Computed values

Formula  Symmetry  System  Theory  Result
Pd6Sn2Si  P-62m  -  r2SCAN  ρ 10.37 g/cm^3; decomposition energy ΔEd (compound minus competing phases) -25 meV/atom; E_coh 4.59 eV/atom; DOS at the Fermi level 0.20 per eV per atom
Ru2Ga2Al  I4/mmm  (001) surface  r2SCAN  workfunction 3.50 eV
Ti3VO6  R-3  (0001) surface  r2SCAN  workfunction 3.31 eV
zinc-blende BeSe  F-43m  -  r2SCAN+rVV10  formation energy from the elements -0.94 eV/atom
Ca5MgWO6F6  P1  -  r2SCAN  formation energy from the elements -3.52 eV/atom
BaZn3S4  P3_121  -  r2SCAN+rVV10  formation energy from the elements -1.31 eV/atom
melilite-type strontium magnesium disilicate  -  -  HSE06  theoretical smallest direct gap 6.63 eV
La12OCl34  Pm  -  r2SCAN  decomposition energy ΔEd (compound minus competing phases) 28 meV/atom
Ge3I4Br2  C2/m  -  r2SCAN+rVV10  formation energy from the elements -0.38 eV/atom
MgNb2Ir2Zn3(105) surface  I-42d  -  r2SCAN  E_surf 2.08 J/m²
GaSbS3  Cmc2_1  -  rev-vdW-DF2  magnetic moment per atom 0.00 μ_B/atom
Co2PdTe6  P-31m  -  r2SCAN+rVV10  atomic volume 23.1 Å³/atom